Calculated properties

At the DFT (PBEsol) level, the (100) surface of SrPdSi3 (I4mm) (10.7 Å film) shows a surface formation energy of 0.99 J/m2. According to r2SCAN meta-GGA, the (001) surface plane of monoclinic manganese zirconium sulfide MnZrS$_{3}$ (P2$_{1}$/m) (film 14.4 angstroms in thickness) has a surface formation energy of 0.47 J/m2. According to HSE06 hybrid DFT, the (100) surface plane of monoclinic Ti$_{4}$MoBi intermetallic (C2/m) (film 14.3 angstroms in thickness) (remark: doubtful: it includes the strain energy of another functional's geometry) has a surface formation energy of 2.33 J/m2. At the HSE06 hybrid DFT level, the (001) surface plane of orthorhombic NbRu$_{6}$Al$_{5}$ intermetallic (Immm) (film 12.7 angstroms in thickness) (remark: doubtful: it includes the strain energy of another functional's geometry) shows a surface formation energy of 2.50 J/m2. At the r2SCAN+D3(BJ)+SOC level, the (010) surface plane of monoclinic SnCsFBr$_{2}$ (P2$_{1}$/m) (film 8.7 angstroms in thickness) (remark: doubtful: it includes the strain energy of another functional's geometry) shows a surface formation energy of 0.21 J/m2. According to r2SCAN+rVV10, the (100) surface of ZrAl2Si (I4/mmm) (7.7 Å film) (remark: doubtful: it includes the strain energy of another functional's geometry) has a surface formation energy of 1.87 J/m2. At the PET-OMAD-S (machine-learned potential) level, the (100) surface plane of tetragonal YZnGa$_{3}$ intermetallic (I4mm) (film 8.3 angstroms in thickness) shows a surface formation energy of 0.77 J/m2. At the HSE12 level, the (110) surface of WCr (Pm-3m) (6.4 Å film) (remark: doubtful: it includes the strain energy of another functional's geometry) shows a surface formation energy of 4.17 J/m2. At the MACE-MPA-0 (machine-learned potential) level, the (110) surface plane of tetragonal lithium gallium oxide LiGaO$_{2}$ (I-42d) (film 7.9 angstroms in thickness) shows a surface formation energy of 1.20 J/m2. At the DFT-LDA level, the (100) surface plane of tetragonal lanthanum nickel bismuth arsenide LaNi$_{2}$BiAs (P4/nmm) (film 6.6 angstroms in thickness) (remark: doubtful: it includes the strain energy of another functional's geometry) shows a surface formation energy of 1.19 J/m2. According to DFT-LDA, the (100) surface of Sn2Ge3C (Imm2) (9.7 Å film) has a surface formation energy of 0.72 J/m2. According to DFT-LDA, the (010) surface plane of orthorhombic iridium zinc germanide Ir$_{6}$Zn$_{5}$Ge (Cmmm) (film 19.1 angstroms in thickness) (remark: doubtful: it includes the strain energy of another functional's geometry) has a surface formation energy of 2.59 J/m2. At the vdW-DF2 level, the (100) surface plane of tetragonal Ta$_{4}$FeCo intermetallic (I422) (film 6.0 angstroms in thickness) (remark: doubtful: it includes the strain energy of another functional's geometry) shows a surface formation energy of 2.39 J/m2. According to DFT (PBEsol), the (11-20) surface plane of hexagonal manganese platinum germanide MnPtGe (P-6m2) (film 6.4 angstroms in thickness) has a surface formation energy of 1.46 J/m2. According to DFT (PBEsol), the (11-20) surface of Cs2PtF6 (P-3m1) (6.2 Å film) has a surface formation energy of 0.27 J/m2. At the HISS level, the (010) surface plane of orthorhombic AlGaAsSb (Pmm2) (film 14.6 angstroms in thickness) (remark: doubtful: it includes the strain energy of another functional's geometry) shows a surface formation energy of 0.69 J/m2. According to r2SCAN meta-GGA, the (11-20) surface plane of rhombohedral In$_{5}$Te$_{2}$SeS$_{2}$ (R-3m) (film 6.2 angstroms in thickness) has a surface formation energy of 0.26 J/m2. At the PET-OMAD-S (machine-learned potential) level, the (110) surface plane of tetragonal MgY$_{5}$Sc$_{4}$ intermetallic (P4/mmm) (film 9.7 angstroms in thickness) shows a surface formation energy of 0.91 J/m2. According to DFT (PBEsol), the (100) surface plane of orthorhombic ZrRuAl intermetallic (Cmcm) (film 6.1 angstroms in thickness) has a surface formation energy of 2.21 J/m2. At the HSE06 hybrid DFT level, the (010) surface of YSc4Hf (Amm2) (9.8 Å film) (remark: doubtful: it includes the strain energy of another functional's geometry) shows a surface formation energy of 1.22 J/m2. According to r2SCAN meta-GGA, the (101) surface plane of tetragonal MgSc$_{4}$Zr intermetallic (P4/mmm) (film 12.4 angstroms in thickness) has a surface formation energy of 1.39 J/m2. According to HSEsol, the (100) surface plane of tetragonal TaNbSn intermetallic (I4mm) (film 12.3 angstroms in thickness) (remark: doubtful: it includes the strain energy of another functional's geometry) has a surface formation energy of 2.49 J/m2. At the r2SCAN+D3(BJ)-ATM level, the (010) surface plane of orthorhombic ordered Mg$_{0.5}$Cd$_{0.5}$S (Pmc2$_{1}$) (film 21.1 angstroms in thickness) shows a surface formation energy of 0.56 J/m2. According to DFT-LDA, the (100) surface plane of monoclinic ordered Cd$_{0.6}$Zn$_{0.4}$S (C2) (film 13.4 angstroms in thickness) (remark: doubtful: it includes the strain energy of another functional's geometry) has a surface formation energy of 1.06 J/m2. At the MACE-MPA-0 (machine-learned potential) level, the (010) surface plane of monoclinic CaMg$_{5}$Sn$_{6}$ intermetallic (C2/m) (film 14.3 angstroms in thickness) (remark: doubtful) shows a surface formation energy of 0.50 J/m2. According to r2SCAN+rVV10, the (110) surface plane of tetragonal MgSO$_{4}$ (I4$_{1}$/amd) (film 9.3 angstroms in thickness) has a surface formation energy of 0.73 J/m2. At the LDA+SOC level, the (10-11) surface plane of rhombohedral Mg$_{4}$Pt$_{2}$Ag intermetallic (R-3m) (film 11.5 angstroms in thickness) shows a surface formation energy of 1.42 J/m2. At the optB88-vdW level, the (11-20) surface plane of rhombohedral BaLa$_{2}$Pt intermetallic (R-3m) (film 8.4 angstroms in thickness) (remark: doubtful: it includes the strain energy of another functional's geometry) shows a surface formation energy of 0.96 J/m2. According to vdW-DF3-opt2, the (100) surface plane of orthorhombic Ti$_{3}$Co intermetallic (Imm2) (film 8.6 angstroms in thickness) (remark: doubtful: it includes the strain energy of another functional's geometry) has a surface formation energy of 2.31 J/m2. At the HSE06 hybrid DFT level, the (110) surface of K2PdF4 (C2/m) (10.0 Å film) shows a surface formation energy of 0.29 J/m2. At the WC level, the (110) surface plane of tetragonal VWSn intermetallic (I4/mmm) (film 8.9 angstroms in thickness) (remark: doubtful: it includes the strain energy of another functional's geometry) shows a surface formation energy of 2.01 J/m2. At the r2SCAN-L level, the (100) surface plane of monoclinic Au$_{3}$Cu$_{7}$ intermetallic (C2/m) (film 6.6 angstroms in thickness) (remark: doubtful: it includes the strain energy of another functional's geometry) shows a surface formation energy of 1.25 J/m2.